Calculated properties

We ran transition-state theory on rev-vdW-DF2//r2SCAN+rVV10 on the reaction O-H* + SiH3(NiPr2) → O-SiH3* + HNiPr2 (SiH3(NiPr2) = (diisopropylamino)silane) on a-SiO₂ with an OH site density of 4.1 sites/nm² (surface cell area 1.45 nm², p = 10 Pa) (remark: this method missed its lab check on sticking probabilities; one patch of a glass that a learned potential made; the reference surface relaxed to a lower form; the slab has a lower form) and found that its log10(r_net / s⁻¹) per site at 150 °C, competing reactions neglected is 4.2, its log10(r_net / s⁻¹) per site at 250 °C, competing reactions neglected is 3.3, its log10(r_net / s⁻¹) per site at 350 °C, competing reactions neglected is 2.4 and its log10(r_net / s⁻¹) per site at 450 °C, competing reactions neglected is 1.7.

When the reaction [C4H9S]* + HfI4 → I* + [C4H9S]HfI3 at a full inhibitor layer of butanethiol (bound by BuSH + OH* → C4H9S* + H2O; 3.3 per nm²), less one molecule per cell, on a-HfO₂ with an OH site density of 6.7 sites/nm² (surface cell area 1.19 nm², p = 10 Pa) is calculated with transition-state theory on HSE06-D3(BJ)//r2SCAN+rVV10 (remark: not checked against measurements; from a constrained structure, not a true saddle; in the adsorbed product the ligand only bridges to the surface; one patch of a glass that a learned potential made; with estimated vibrations), the log10(r_net / s⁻¹) per site at 150 °C, competing reactions neglected is -0.5, the log10(r_net / s⁻¹) per site at 250 °C, competing reactions neglected is -0.4 and the log10(r_net / s⁻¹) per site at 350 °C, competing reactions neglected is 2.3.